DFT results

Task: estimate the GGA-PBE result for Co3Ir (P6_3/mmc).
Answer: density of states within about 0.2 eV of the Fermi level 1.245 states/eV per atom, spin polarisation near the Fermi level -4.48 % and largest spin moment on one atom 1.501 μB

Task: estimate the GGA-PBEsol result for a (001)-oriented film of titanium disilicide (TiSi2) (~7 Å thick, outermost Si replaced by Al).
Answer: density of states within about 0.2 eV of the Fermi level 0.852 states/eV per atom

Task: estimate the r²SCAN result for a (100)-oriented surface of LaNi2P2 (I4/mmm) (slab thickness = 6.0 Å).
Answer: density of states within about 0.2 eV of the Fermi level 0.773 states/eV per atom

Task: estimate the GGA-PBEsol result for a (001)-oriented film of yttrium monosulphide (YS) (~11 Å thick).
Answer: density of states within about 0.2 eV of the Fermi level 0.509 states/eV per atom

Task: estimate the GGA-PBE result for the (110) surface of Mo5As4 (I4/m) (13.5 Å film).
Answer: density of states within about 0.2 eV of the Fermi level 0.566 states/eV per atom

Task: estimate the LDA result for a (100)-oriented surface of Zr4PtZn (C2/m) (slab thickness = 16.3 Å).
Answer: density of states within about 0.2 eV of the Fermi level 1.119 states/eV per atom

Task: estimate the GGA-PBEsol result for a (001)-oriented surface of zirconium monogermanide (ZrGe) (Fm-3m) (slab thickness = 5.4 Å).
Answer: density of states within about 0.2 eV of the Fermi level 0.418 states/eV per atom

Q: What does GGA-PBE give for the (001) surface of NbW2Si6 (C2/m) (4.5 Å film) (remark: doubtful)?
A: The density of states within about 0.2 eV of the Fermi level is 0.317 states/eV per atom.

Task: estimate the GGA-PBEsol result for a (001)-oriented surface of B1 yttrium monoantimonide (slab thickness = 9.2 Å).
Answer: density of states within about 0.2 eV of the Fermi level 0.137 states/eV per atom

Task: estimate the PW91 result for rock-salt niobium(IV) carbide (Fm-3m).
Answer: density of states within about 0.2 eV of the Fermi level 0.372 states/eV per atom and mean Fermi velocity 7.955 10⁵ m/s

Q: What does LDA give for the (110) surface of Cu (Fm-3m) (7.5 Å film)?
A: The density of states within about 0.2 eV of the Fermi level is 0.318 states/eV per atom.

Q: What does GGA-PBEsol give for a (10-10)-oriented surface of TiCrAlC (P-3m1) (slab thickness = 5.1 Å) (remark: doubtful)?
A: The density of states within about 0.2 eV of the Fermi level is 0.985 states/eV per atom.

Q: What does LDA give for α-tungsten diphosphide?
A: The density of states within about 0.2 eV of the Fermi level is 0.268 states/eV per atom.

Task: estimate the WC result for the (010) surface of marcasite FeTe2 (Pnnm) (18.5 Å film) (remark: doubtful).
Answer: density of states within about 0.2 eV of the Fermi level 0.556 states/eV per atom

Task: estimate the PBE+D3(BJ) result for a two-dimensional structure of HfZr2SnSe8 (C2/m) (thickness of 2 layers).
Answer: density of states within about 0.2 eV of the Fermi level 0.090 states/eV per atom

Q: What does vdW-DF-C09 give for a two-dimensional structure of 1T-chromium ditelluride (P-3m1) (1-layer slab)?
A: The density of states within about 0.2 eV of the Fermi level is 0.613 states/eV per atom, the spin polarisation near the Fermi level is 68.68 % and the largest spin moment on one atom is 2.652 μB.

Q: What does GGA-PBE give for a (001)-oriented surface of TiGeSi (C2/c) (slab thickness = 4.4 Å)?
A: The density of states within about 0.2 eV of the Fermi level is 0.759 states/eV per atom.

Task: estimate the MS2 result for a (001)-oriented film of zirconium monocarbide (ZrC) (~9 Å thick, outermost Zr replaced by Hf).
Answer: density of states within about 0.2 eV of the Fermi level 0.139 states/eV per atom

Q: What does GGA-PBE give for the (010) surface of CSi4 (C2/m) (5.2 Å film)?
A: The density of states within about 0.2 eV of the Fermi level is 0.285 states/eV per atom.

Task: estimate the SCAN result for a (10-10)-oriented surface of WCu5 (P6_322) (slab thickness = 7.7 Å).
Answer: density of states within about 0.2 eV of the Fermi level 0.700 states/eV per atom

Q: What does r²SCAN give for the (110) surface of TiNbC2 (P4/mmm) (8.8 Å film)?
A: The density of states within about 0.2 eV of the Fermi level is 0.242 states/eV per atom.

Q: What does revPBE give for titanium monosilicide (TiSi) (Cmmm)?
A: The density of states within about 0.2 eV of the Fermi level is 0.549 states/eV per atom.

Q: What does GGA-PBE give for a (100)-oriented surface of iridium dioxide (IrO2) (P4_2/mnm) (slab thickness = 9.1 Å)?
A: The density of states within about 0.2 eV of the Fermi level is 0.782 states/eV per atom.

Q: What does LDA give for strontium (Sr) (Im-3m)?
A: The density of states within about 0.2 eV of the Fermi level is 1.366 states/eV per atom and the mean Fermi velocity is 2.562 10⁵ m/s.